DFT results

SiAs4Te7 (P-3m1, no. 164) by HSE06 => calculated energy gap 0.3 eV
Rh3V2O10 (P4_2/mnm, no. 136) by HSE06 => calculated energy gap 0.0 eV
Ag2Zn2O5 (P1, no. 1) by r²SCAN => calculated energy gap 0.0 eV
MgZnSe2 (Pna2_1, no. 33) by HSE06 => calculated energy gap 3.0 eV
GaSn3S7 (R-3, no. 148) by HSE06 => calculated energy gap 0.8 eV
BaCuCdAlSe4 (I-4) by DD-r2SCANH with spin-orbit coupling => calculated energy gap 1.1 eV
CGT (R-3, no. 148) by HSE06 => calculated energy gap 0.8 eV [lab value: band gap = 0.6 eV (indirect, approximate)]
AgTiNbO5 (P2_1/c, no. 14) by r²SCAN => calculated energy gap 2.1 eV
SrMnGeO5 (Pbam, no. 55) by r2SCAN+U => calculated energy gap 2.0 eV
CaSi2B2O8 (P-1, no. 2) by r²SCAN => calculated energy gap 6.7 eV
Ca2ZrS4 (Pnma, no. 62) by HSE06 => calculated energy gap 1.6 eV
CsCoO2 (P2_12_12_1, no. 19) by HSE06 => calculated energy gap 3.3 eV